crystal; space group; system; theory; remark; result
AuAl; P4/nmm; (001)-oriented surface, slab thickness = 10.5 Å; GGA-PBEsol; doubtful; electronic DOS in a window of about ±0.2 eV centered on the Fermi energy 0.273 states/eV per atom
ZrNbSn; I4/mmm; -; r²SCAN; -; electronic DOS in a window of about ±0.2 eV centered on the Fermi energy 0.523 states/eV per atom
Pt4Cu5Al; P-1; -; HSEsol; -; electronic DOS in a window of about ±0.2 eV centered on the Fermi energy 0.235 states/eV per atom
CoNi2Cu; R-3m; (11-20) surface, 3.7 Å film; r²SCAN; -; "electronic DOS in a window of about ±0.2 eV centered on the Fermi energy 0.851 states/eV per atom; spin polarisation of the electronic states near the Fermi level -65.28 %; largest on-site spin moment 2.156 μ_B"
Nb10Ge7; P-31m; (10-11) surface, 8.4 Å film; HSE; -; electronic DOS in a window of about ±0.2 eV centered on the Fermi energy 0.337 states/eV per atom
HfTaN2; P-3m1; (10-10)-oriented surface, slab thickness = 5.2 Å; GGA-PBEsol; -; electronic DOS in a window of about ±0.2 eV centered on the Fermi energy 0.484 states/eV per atom
PtAg2Cu4; R3m; (11-20) surface, 6.8 Å film; r²SCAN; -; electronic DOS in a window of about ±0.2 eV centered on the Fermi energy 0.394 states/eV per atom
La2RhSn4; Amm2; (010)-oriented surface, slab thickness = 11.5 Å; HISS; doubtful: the cell's symmetry or starting geometry may have kept it from a lower structure; electronic DOS in a window of about ±0.2 eV centered on the Fermi energy 0.532 states/eV per atom
MgSc5N6; C2/m; (010)-oriented surface, slab thickness = 4.7 Å; HISS; -; electronic DOS in a window of about ±0.2 eV centered on the Fermi energy 0.287 states/eV per atom
LaPdGe2; -; (001) slab, thickness ≈ 9 Å, Lu substituted for the outermost La; HSE; -; electronic DOS in a window of about ±0.2 eV centered on the Fermi energy 0.375 states/eV per atom
Ru2NiAl2; I4mm; (110) surface, 4.2 Å film; MVS; -; electronic DOS in a window of about ±0.2 eV centered on the Fermi energy 0.928 states/eV per atom
Se; Cmcm; (001) surface, 11.3 Å film; GGA-PBEsol; doubtful; electronic DOS in a window of about ±0.2 eV centered on the Fermi energy 0.339 states/eV per atom
Nb2CSi; P63/mmc; (11-20) surface, 8.0 Å film; r2SCAN+D3(BJ)+SOC; -; electronic DOS in a window of about ±0.2 eV centered on the Fermi energy 0.447 states/eV per atom
Mg2Si; P-62m; (10-10)-oriented surface, slab thickness = 12.2 Å; DFT-LDA; -; electronic DOS in a window of about ±0.2 eV centered on the Fermi energy 0.248 states/eV per atom
TaNbW2; Fm-3m; (110) surface, 11.3 Å film; WC; -; electronic DOS in a window of about ±0.2 eV centered on the Fermi energy 0.804 states/eV per atom
Cu7Al3; C2/m; (110)-oriented surface, slab thickness = 3.6 Å; DFT-LDA; -; electronic DOS in a window of about ±0.2 eV centered on the Fermi energy 0.463 states/eV per atom